| formula | symmetry | system | method | remark | nuclear quadrupole coupling constant of ¹¹B [MHz] |
|---|---|---|---|---|---|
| sinoite (disilicon dinitride oxide) | - | B dopant on a Si site complexed with an Al dopant on a Si site, charge +1, spin 3/2, about C1 symmetry, nucleus: B with 1 O at 1.43 Å and 3 N at 1.54 to 1.66 Å, part of the defect, 1.59 Å from the atom with the most spin | DD-PBE0 on HSE06 geometries | the sign means little, as η is near 1 | -1.00 |
| h-boron nitride | #194 | O dopant on a N site complexed with an O dopant on a N site, at the measured lattice, charge -1, spin 1/2, about C1 symmetry, nucleus: B with 1 O at 1.41 Å, 1 N at 1.58 Å and 1 B at 1.63 Å, with the most spin | DD-PBE0 on HSE06 geometries | the sign means little, as η is near 1 | 2.28 |